Q: What does transition-state theory on optB88-vdW//r²SCAN+rVV10 give for the reaction N-H* + Mn(iPr-amd)2 → N-Mn(iPr-amd)* + HiPr-amd (Mn(iPr-amd)2 = bis(N,N'-diisopropylacetamidinato)manganese) on amorphous Si3N4 with 4.3 NH2 and 4.3 NH per nm² (2.33 nm² cell, gas at 10 Pa) (remark: not checked against measurements; its edge-sharing tetrahedra may be unusually reactive; one patch of a glass that a learned potential made; the slab has a lower form)?
A: The −k$_B$ d ln k$_{des}$/d(1/T) of the gaseous product at 250 °C is 1.36 eV and the log10 of the rate coefficient for desorption of the gaseous product in s⁻¹ at 250 °C is 6.8.

Task: estimate the transition-state theory on r²SCAN+rVV10 result for the reaction O-H* + Mn(iPr-amd)2 → O-Mn(iPr-amd)* + HiPr-amd (Mn(iPr-amd)2 = bis(N,N'-diisopropylacetamidinato)manganese) on amorphous SiO$_2$ surface bearing 4.1 OH groups per nm² (1.45 nm² cell, gas at 10 Pa) (remark: not checked against measurements; an upper limit; one patch of a glass that a learned potential made; the slab has a lower form).
Answer: −k$_B$ d ln k$_{des}$/d(1/T) of the gaseous product at 250 °C 1.70 eV, log10 of the pre-exponential factor for product desorption in s⁻¹ at 250 °C 19.8 and log10 of the rate coefficient for desorption of the gaseous product in s⁻¹ at 250 °C 3.5

Task: estimate the transition-state theory on optB88-vdW//r²SCAN+rVV10 result for the reaction O-H* + InCp → O-In* + CpH (InCp = (cyclopentadienyl)indium) on amorphous HfO$_2$ surface bearing 6.7 OH groups per nm² (1.19 nm² cell, gas at 10 Pa) (remark: not checked against measurements; one patch of a glass that a learned potential made).
Answer: −k$_B$ d ln k$_{des}$/d(1/T) of the gaseous product at 250 °C 0.38 eV and log10 of the rate coefficient for desorption of the gaseous product in s⁻¹ at 250 °C 12.4

Task: estimate the transition-state theory on ωB97M-V//r²SCAN+rVV10 result for the reaction [C2H5O]* + MoO2Cl2 → Cl* + [C2H5O]MoO2Cl at a full inhibitor layer of ethanol (bound by EtOH + OH* → C2H5O* + H2O; 3.4 per nm²), less one molecule per cell, on a-MoO$_3$ surface (4.1 OH nm⁻²) representing the native oxide of molybdenum (1.46 nm² cell, gas at 10 Pa) (remark: not checked against measurements; in the adsorbed product the ligand only bridges to the surface; one patch of a glass that a learned potential made; with estimated vibrations).
Answer: −k$_B$ d ln k$_{des}$/d(1/T) of the gaseous product at 400 °C 1.03 eV and log10 of the rate coefficient for desorption of the gaseous product in s⁻¹ at 400 °C 11.6

Task: estimate the transition-state theory on r²SCAN+rVV10 result for the reaction O-H* + SiMe3(NMe2) → O-SiMe3* + HNMe2 (SiMe3(NMe2) = (dimethylamino)trimethylsilane) on amorphous Al$_2$O$_3$ surface bearing 7.2 OH groups per nm² (1.11 nm² cell, gas at 10 Pa) (remark: not checked against measurements; one patch of a glass that a learned potential made; the slab has a lower form).
Answer: −k$_B$ d ln k$_{des}$/d(1/T) of the gaseous product at 250 °C 0.74 eV, log10 of the pre-exponential factor for product desorption in s⁻¹ at 250 °C 17.3 and log10 of the rate coefficient for desorption of the gaseous product in s⁻¹ at 250 °C 10.2

Q: What does transition-state theory on r²SCAN+rVV10 give for the reaction [C3H3N2]* + Ru(tmm)(CO)3 → [C3H3N2]Ru(tmm)(CO)2* + CO (Ru(tmm)(CO)3 = tricarbonyl(trimethylenemethane)ruthenium) at a full inhibitor layer of imidazole (bound by imidazole → C3H3N2* + ½ H2; 6.1 per nm²), less one molecule per cell, on clean Cu(111) surface (1.48 nm² cell, gas at 10 Pa) (remark: not checked against measurements; the separated products may be too high; with estimated vibrations)?
A: The −k$_B$ d ln k$_{des}$/d(1/T) of the gaseous product at 250 °C is 1.09 eV, the log10 of the pre-exponential factor for product desorption in s⁻¹ at 250 °C is 14.5 and the log10 of the rate coefficient for desorption of the gaseous product in s⁻¹ at 250 °C is 4.0.

Task: estimate the transition-state theory on r²SCAN+rVV10 result for the reaction C6H5S* + H2 → PhSH + H* at a full inhibitor layer of benzenethiol (bound by PhSH → C6H5S* + ½ H2; 2.8 per nm²) on bare TiN(100) surface (1.78 nm² cell, gas at 10 Pa) (remark: this method missed its lab check on layers' densities and losses; other bonds change too).
Answer: −k$_B$ d ln k$_{des}$/d(1/T) of the gaseous product at 250 °C 1.46 eV, log10 of the pre-exponential factor for product desorption in s⁻¹ at 250 °C 18.0 and log10 of the rate coefficient for desorption of the gaseous product in s⁻¹ at 250 °C 4.0

Task: estimate the transition-state theory on optB88-vdW//r²SCAN+rVV10 result for the reaction O-H* + MoCl5 → O-MoCl4* + HCl on (OH + H)/Si(100)-(2×1) (1 OH and 1 H per dimer, all OH on the same side of the row) (1.18 nm² cell, gas at 10 Pa) (remark: not checked against measurements; a lower, reacted state exists; other bonds change too).
Answer: −k$_B$ d ln k$_{des}$/d(1/T) of the gaseous product at 250 °C 0.26 eV and log10 of the rate coefficient for desorption of the gaseous product in s⁻¹ at 250 °C 12.1

Task: estimate the transition-state theory on optB88-vdW//r²SCAN+rVV10 result for the reaction Mo(CO)3(cht·H)* + H2 → MoH(CO)3* + cht·H2 on amorphous WO3 with 4.1 OH per nm² (a model of tungsten's native oxide), carrying the product of O-H* + Mo(cht)(CO)3 → O-Mo(CO)3(cht·H)* (1.46 nm² cell, gas at 10 Pa) (remark: not checked against measurements; one patch of a glass that a learned potential made; other bonds change too; the precursor's own reaction is doubtful).
Answer: −k$_B$ d ln k$_{des}$/d(1/T) of the gaseous product at 250 °C 0.90 eV and log10 of the rate coefficient for desorption of the gaseous product in s⁻¹ at 250 °C 9.8